Relaxed structures from a DFT study of HBr adsorbed on AlN(10-10), with one OH on each top Al and one H on each top N

They can include metastable forms and reference structures, such as a clean host or a free molecule. Learned potentials proposed many of the starting structures, and made any amorphous part.

A slab (Al48BrH25N48O12), relaxed in r2SCAN+rVV10 with the first 66 atoms held:
134
Lattice="10.556 0 0 -4.6852 8.7729 0 0 0 30" pbc="T T F"
H 3.759 1.331 5
H 6.495 2.793 5.001
H -1.322 4.256 5
H 1.415 5.717 5.001
H 4.154 7.18 5
H -3.665 8.642 5.001
O 1.744 0.235 5.521
O 4.482 1.697 5.521
O 7.219 3.159 5.521
O -0.599 4.622 5.521
O 2.139 6.083 5.521
O 4.877 7.546 5.521
H 8.129 1.276 6.295
H 0.311 2.738 6.295
H 3.049 4.2 6.295
H 5.787 5.662 6.295
H -2.032 7.125 6.295
H 0.706 8.587 6.295
Al 1.382 0.71 7.15
N 8.305 0.917 7.241
Al 4.12 2.172 7.15
N 0.487 2.38 7.241
Al 6.857 3.634 7.15
N 3.225 3.842 7.241
Al -0.961 5.096 7.15
N 5.963 5.304 7.241
Al 1.777 6.558 7.15
N -1.856 6.766 7.241
Al 4.515 8.021 7.15
N 0.882 8.228 7.241
Al 6.636 0.75 8.088
N 3.014 0.944 8.072
Al -1.182 2.212 8.088
N 5.751 2.406 8.072
Al 1.556 3.675 8.088
N 8.489 3.868 8.072
Al 4.293 5.137 8.088
N 0.671 5.33 8.072
Al -3.525 6.599 8.088
N 3.409 6.792 8.072
Al -0.787 8.061 8.088
N -4.409 8.254 8.072
N 6.924 0.212 9.869
Al 2.738 1.462 9.861
N -0.894 1.675 9.868
Al 5.475 2.924 9.861
N 1.844 3.137 9.868
Al -2.343 4.386 9.861
N 4.582 4.599 9.869
Al 0.395 5.848 9.861
N -3.237 6.061 9.869
Al 3.133 7.31 9.861
N -0.499 7.523 9.869
Al -4.685 8.772 9.861
Al 5.278 0.001 10.768
N 1.645 0.212 10.762
Al 8.015 1.463 10.768
N 4.383 1.675 10.762
Al 0.197 2.925 10.768
N 7.121 3.137 10.762
Al 2.935 4.387 10.768
N -0.697 4.599 10.762
Al 5.673 5.849 10.768
N 2.041 6.061 10.762
Al -2.145 7.311 10.768
N 4.778 7.523 10.762
Al 1.368 0.731 12.552
N 8.292 0.943 12.556
Al 4.106 2.194 12.552
N 0.474 2.405 12.556
Al 6.843 3.656 12.552
N 3.213 3.869 12.559
Al -0.974 5.118 12.552
N 5.949 5.33 12.559
Al 1.764 6.58 12.553
N -1.867 6.793 12.556
Al 4.5 8.041 12.553
N 0.87 8.254 12.557
N -2.065 3.867 13.449
Al 6.647 0.732 13.458
N 3.015 0.942 13.451
Al -1.172 2.192 13.456
N 5.751 2.407 13.453
Al 1.565 3.655 13.456
Al 4.304 5.117 13.465
N 0.672 5.331 13.453
Al -3.513 6.581 13.455
N 3.41 6.791 13.455
Al -0.775 8.041 13.459
N -4.409 8.254 13.451
Al 10.544 0.019 15.232
N 6.924 0.214 15.244
Al 2.726 1.482 15.229
N 9.659 1.673 15.243
Al 5.463 2.945 15.233
N 1.839 3.135 15.239
Al -2.353 4.408 15.227
Al 0.387 5.868 15.234
N -3.232 6.065 15.239
Al 3.123 7.331 15.236
N -0.496 7.524 15.248
N 4.579 4.6 15.261
N 1.66 0.187 16.077
N 4.396 1.65 16.078
N 7.134 3.116 16.072
N -0.683 4.572 16.077
N 2.056 6.035 16.085
N 4.794 7.498 16.079
Al 8.022 1.445 16.163
Al 0.204 2.898 16.165
Al 2.935 4.358 16.171
Al 5.692 5.829 16.169
Al -2.134 7.29 16.163
Al 0.604 8.753 16.167
H 1.457 0.533 17.023
H 4.196 1.993 17.024
H 6.941 3.458 17.021
H -0.881 4.913 17.025
H 1.866 6.382 17.032
H 4.595 7.829 17.031
O 8.188 0.905 17.802
O 0.387 2.325 17.793
O 3.056 3.723 17.782
O 5.973 5.309 17.802
O -1.94 6.725 17.794
O 0.828 8.214 17.804
H 6.748 5.695 18.231
H 8.916 1.268 18.318
H 1.119 2.714 18.285
H -1.246 7.127 18.327
H 1.575 8.621 18.26
H 3.574 4.188 18.445
Br 3.971 6.637 19.604
H 2.905 7.3 20.279

A slab (Al48BrH25N48O12), relaxed in r2SCAN+rVV10 with the first 66 atoms held:
134
Lattice="10.556 0 0 -4.6852 8.7729 0 0 0 30" pbc="T T F"
H 3.759 1.331 5
H 6.495 2.793 5.001
H -1.322 4.256 5
H 1.415 5.717 5.001
H 4.154 7.18 5
H -3.665 8.642 5.001
O 1.744 0.235 5.521
O 4.482 1.697 5.521
O 7.219 3.159 5.521
O -0.599 4.622 5.521
O 2.139 6.083 5.521
O 4.877 7.546 5.521
H 8.129 1.276 6.295
H 0.311 2.738 6.295
H 3.049 4.2 6.295
H 5.787 5.662 6.295
H -2.032 7.125 6.295
H 0.706 8.587 6.295
Al 1.382 0.71 7.15
N 8.305 0.917 7.241
Al 4.12 2.172 7.15
N 0.487 2.38 7.241
Al 6.857 3.634 7.15
N 3.225 3.842 7.241
Al -0.961 5.096 7.15
N 5.963 5.304 7.241
Al 1.777 6.558 7.15
N -1.856 6.766 7.241
Al 4.515 8.021 7.15
N 0.882 8.228 7.241
Al 6.636 0.75 8.088
N 3.014 0.944 8.072
Al -1.182 2.212 8.088
N 5.751 2.406 8.072
Al 1.556 3.675 8.088
N 8.489 3.868 8.072
Al 4.293 5.137 8.088
N 0.671 5.33 8.072
Al -3.525 6.599 8.088
N 3.409 6.792 8.072
Al -0.787 8.061 8.088
N -4.409 8.254 8.072
N 6.924 0.212 9.869
Al 2.738 1.462 9.861
N -0.894 1.675 9.868
Al 5.475 2.924 9.861
N 1.844 3.137 9.868
Al -2.343 4.386 9.861
N 4.582 4.599 9.869
Al 0.395 5.848 9.861
N -3.237 6.061 9.869
Al 3.133 7.31 9.861
N -0.499 7.523 9.869
Al -4.685 8.772 9.861
Al 5.278 0.001 10.768
N 1.645 0.212 10.762
Al 8.015 1.463 10.768
N 4.383 1.675 10.762
Al 0.197 2.925 10.768
N 7.121 3.137 10.762
Al 2.935 4.387 10.768
N -0.697 4.599 10.762
Al 5.673 5.849 10.768
N 2.041 6.061 10.762
Al -2.145 7.311 10.768
N 4.778 7.523 10.762
Al 1.369 0.731 12.553
N 8.294 0.944 12.556
Al 4.105 2.193 12.553
N 0.475 2.406 12.557
Al 6.843 3.656 12.552
N 3.211 3.867 12.556
Al -0.975 5.118 12.552
N 5.95 5.329 12.556
Al 1.763 6.58 12.552
N -1.867 6.793 12.559
Al 4.502 8.043 12.552
N 0.868 8.254 12.559
N 3.41 6.791 13.449
Al 6.647 0.733 13.455
N 3.014 0.942 13.455
Al -1.17 2.192 13.458
N 5.752 2.406 13.451
Al 1.566 3.656 13.458
N -2.066 3.866 13.451
Al 4.304 5.116 13.456
N 0.67 5.331 13.453
Al 7.041 6.579 13.456
Al -0.777 8.041 13.465
N -4.409 8.255 13.453
Al -0.009 0.019 15.234
N 6.929 0.216 15.239
Al 2.728 1.482 15.236
N -0.891 1.675 15.248
Al 5.463 2.943 15.232
N 1.843 3.138 15.244
Al 8.201 4.406 15.23
N 4.578 4.597 15.243
Al 0.383 5.868 15.233
N 7.315 6.059 15.239
Al 3.123 7.332 15.227
N -0.502 7.524 15.261
N 1.661 0.186 16.085
N 4.399 1.649 16.079
N 7.135 3.111 16.077
N -0.685 4.573 16.078
N 2.054 6.04 16.073
N 4.793 7.496 16.077
Al 8.027 1.441 16.163
Al 0.209 2.904 16.167
Al 2.942 4.369 16.163
Al 5.68 5.822 16.165
Al -2.146 7.282 16.171
Al 0.612 8.754 16.168
H 1.469 0.534 17.032
H 4.2 1.981 17.031
H 6.932 3.457 17.023
H -0.884 4.917 17.024
H 1.861 6.382 17.021
H 4.594 7.837 17.024
O 8.222 0.876 17.794
O 0.43 2.361 17.803
O 3.109 3.829 17.802
O 5.861 5.248 17.792
O -2.023 6.649 17.783
O 0.889 8.233 17.802
H 1.664 8.619 18.233
H 8.919 1.277 18.324
H 1.176 2.766 18.263
H 3.839 4.193 18.316
H 6.593 5.637 18.286
H -1.507 7.114 18.446
Br 3.574 0.783 19.616
H 2.509 1.44 20.297

A slab (Al48BrH25N48O12), relaxed in r2SCAN+rVV10 with the first 66 atoms held:
134
Lattice="10.556 0 0 -4.6852 8.7729 0 0 0 30" pbc="T T F"
H 3.759 1.331 5
H 6.495 2.793 5.001
H -1.322 4.256 5
H 1.415 5.717 5.001
H 4.154 7.18 5
H -3.665 8.642 5.001
O 1.744 0.235 5.521
O 4.482 1.697 5.521
O 7.219 3.159 5.521
O -0.599 4.622 5.521
O 2.139 6.083 5.521
O 4.877 7.546 5.521
H 8.129 1.276 6.295
H 0.311 2.738 6.295
H 3.049 4.2 6.295
H 5.787 5.662 6.295
H -2.032 7.125 6.295
H 0.706 8.587 6.295
Al 1.382 0.71 7.15
N 8.305 0.917 7.241
Al 4.12 2.172 7.15
N 0.487 2.38 7.241
Al 6.857 3.634 7.15
N 3.225 3.842 7.241
Al -0.961 5.096 7.15
N 5.963 5.304 7.241
Al 1.777 6.558 7.15
N -1.856 6.766 7.241
Al 4.515 8.021 7.15
N 0.882 8.228 7.241
Al 6.636 0.75 8.088
N 3.014 0.944 8.072
Al -1.182 2.212 8.088
N 5.751 2.406 8.072
Al 1.556 3.675 8.088
N 8.489 3.868 8.072
Al 4.293 5.137 8.088
N 0.671 5.33 8.072
Al -3.525 6.599 8.088
N 3.409 6.792 8.072
Al -0.787 8.061 8.088
N -4.409 8.254 8.072
N 6.924 0.212 9.869
Al 2.738 1.462 9.861
N -0.894 1.675 9.868
Al 5.475 2.924 9.861
N 1.844 3.137 9.868
Al -2.343 4.386 9.861
N 4.582 4.599 9.869
Al 0.395 5.848 9.861
N -3.237 6.061 9.869
Al 3.133 7.31 9.861
N -0.499 7.523 9.869
Al -4.685 8.772 9.861
Al 5.278 0.001 10.768
N 1.645 0.212 10.762
Al 8.015 1.463 10.768
N 4.383 1.675 10.762
Al 0.197 2.925 10.768
N 7.121 3.137 10.762
Al 2.935 4.387 10.768
N -0.697 4.599 10.762
Al 5.673 5.849 10.768
N 2.041 6.061 10.762
Al -2.145 7.311 10.768
N 4.778 7.523 10.762
Al 1.368 0.732 12.553
N 8.293 0.944 12.559
Al 4.105 2.194 12.551
N 0.473 2.405 12.559
Al 6.844 3.656 12.552
N 3.213 3.869 12.558
Al -0.974 5.117 12.551
N 5.95 5.33 12.557
Al 1.764 6.58 12.552
N -1.869 6.792 12.556
Al 4.501 8.043 12.553
N 0.869 8.254 12.555
N 0.672 5.329 13.449
Al 6.645 0.731 13.455
N 3.014 0.943 13.451
Al -1.17 2.191 13.464
N 5.751 2.406 13.45
Al 1.567 3.655 13.457
N -2.065 3.865 13.45
Al 4.305 5.118 13.459
Al -3.515 6.581 13.456
N 3.41 6.792 13.453
Al -0.777 8.042 13.456
N -4.41 8.256 13.455
Al -0.009 0.017 15.239
N 6.92 0.213 15.239
Al 2.728 1.481 15.231
Al 5.464 2.945 15.229
N 1.845 3.138 15.244
Al -2.353 4.408 15.227
N 4.582 4.601 15.249
Al 0.384 5.868 15.228
N -3.237 6.062 15.24
Al 3.121 7.333 15.233
N -0.5 7.522 15.241
N 9.661 1.672 15.261
N 1.665 0.184 16.079
N 4.399 1.65 16.077
N 7.134 3.116 16.072
N -0.683 4.573 16.071
N 2.054 6.037 16.077
N 4.79 7.497 16.083
Al 8.013 1.441 16.166
Al 0.211 2.906 16.172
Al 2.944 4.367 16.165
Al 5.687 5.828 16.168
Al -2.133 7.283 16.162
Al 0.6 8.748 16.165
H 1.471 0.515 17.032
H 4.201 1.989 17.025
H 6.936 3.458 17.02
H -0.882 4.923 17.016
H 1.849 6.385 17.021
H 4.608 7.83 17.037
O 8.103 0.866 17.797
O 0.453 2.394 17.812
O 3.138 3.808 17.798
O 5.929 5.293 17.805
O -1.934 6.676 17.778
O 0.784 8.177 17.792
H 6.712 5.67 18.227
H 1.195 2.809 18.27
H 3.839 4.201 18.329
H -1.259 7.095 18.324
H 1.504 8.58 18.292
H 8.766 1.204 18.404
Br -4.313 8.653 19.607
H 6.147 7.33 20.122

A slab (Al48BrH25N48O12), relaxed in r2SCAN+rVV10 with the first 66 atoms held:
134
Lattice="10.556 0 0 -4.6852 8.7729 0 0 0 30" pbc="T T F"
H 3.759 1.331 5
H 6.495 2.793 5.001
H -1.322 4.256 5
H 1.415 5.717 5.001
H 4.154 7.18 5
H -3.665 8.642 5.001
O 1.744 0.235 5.521
O 4.482 1.697 5.521
O 7.219 3.159 5.521
O -0.599 4.622 5.521
O 2.139 6.083 5.521
O 4.877 7.546 5.521
H 8.129 1.276 6.295
H 0.311 2.738 6.295
H 3.049 4.2 6.295
H 5.787 5.662 6.295
H -2.032 7.125 6.295
H 0.706 8.587 6.295
Al 1.382 0.71 7.15
N 8.305 0.917 7.241
Al 4.12 2.172 7.15
N 0.487 2.38 7.241
Al 6.857 3.634 7.15
N 3.225 3.842 7.241
Al -0.961 5.096 7.15
N 5.963 5.304 7.241
Al 1.777 6.558 7.15
N -1.856 6.766 7.241
Al 4.515 8.021 7.15
N 0.882 8.228 7.241
Al 6.636 0.75 8.088
N 3.014 0.944 8.072
Al -1.182 2.212 8.088
N 5.751 2.406 8.072
Al 1.556 3.675 8.088
N 8.489 3.868 8.072
Al 4.293 5.137 8.088
N 0.671 5.33 8.072
Al -3.525 6.599 8.088
N 3.409 6.792 8.072
Al -0.787 8.061 8.088
N -4.409 8.254 8.072
N 6.924 0.212 9.869
Al 2.738 1.462 9.861
N -0.894 1.675 9.868
Al 5.475 2.924 9.861
N 1.844 3.137 9.868
Al -2.343 4.386 9.861
N 4.582 4.599 9.869
Al 0.395 5.848 9.861
N -3.237 6.061 9.869
Al 3.133 7.31 9.861
N -0.499 7.523 9.869
Al -4.685 8.772 9.861
Al 5.278 0.001 10.768
N 1.645 0.212 10.762
Al 8.015 1.463 10.768
N 4.383 1.675 10.762
Al 0.197 2.925 10.768
N 7.121 3.137 10.762
Al 2.935 4.387 10.768
N -0.697 4.599 10.762
Al 5.673 5.849 10.768
N 2.041 6.061 10.762
Al -2.145 7.311 10.768
N 4.778 7.523 10.762
Al 1.368 0.73 12.554
N 8.297 0.945 12.561
Al 4.106 2.194 12.551
N 0.471 2.403 12.562
Al 6.845 3.655 12.552
N 3.213 3.868 12.554
Al -0.975 5.116 12.553
N 5.951 5.331 12.557
Al 1.765 6.582 12.551
N -1.871 6.791 12.557
Al 4.502 8.042 12.555
N 0.87 8.255 12.552
N 5.751 2.407 13.447
Al 1.569 3.656 13.446
N 0.674 5.328 13.447
Al 6.645 0.733 13.453
N 3.014 0.946 13.452
Al 9.385 2.186 13.474
N -2.063 3.861 13.455
Al 4.304 5.119 13.454
Al 7.039 6.582 13.461
N 3.41 6.792 13.454
Al -0.776 8.044 13.452
N -4.411 8.259 13.46
N 6.923 0.22 15.228
Al 2.734 1.474 15.238
Al 5.467 2.942 15.228
N 1.846 3.136 15.236
Al 8.194 4.409 15.231
N 4.576 4.593 15.239
Al 0.385 5.878 15.222
N 7.311 6.057 15.245
Al 3.123 7.343 15.237
N -0.496 7.525 15.229
Al 0.001 0.006 15.252
N -0.884 1.671 15.296
N 1.678 0.18 16.081
N 4.402 1.65 16.077
Al 0.21 2.939 16.123
N 7.13 3.12 16.07
Al 2.947 4.379 16.14
N -0.684 4.579 16.068
N 2.054 6.04 16.075
N 4.79 7.495 16.079
Al 8.001 1.44 16.193
Al 5.676 5.821 16.174
Al -2.125 7.273 16.162
Al 0.607 8.744 16.162
H 4.225 1.963 17.036
H 6.94 3.446 17.025
H -0.891 4.958 17.004
H 1.845 6.396 17.017
H 1.476 0.362 17.078
H 4.675 7.795 17.056
O -1.887 6.612 17.736
O 7.997 0.978 17.84
O 2.999 3.763 17.782
O 5.738 5.199 17.786
O 0.816 8.177 17.78
O 0.66 2.708 17.869
H 1.579 3.08 18.086
H 1.531 8.612 18.265
H 8.745 0.781 18.424
H 0.492 1.845 18.407
H 3.638 4.143 18.396
H 6.239 5.69 18.445
H -1.37 7.087 18.392
Br 0.253 0.02 19.164
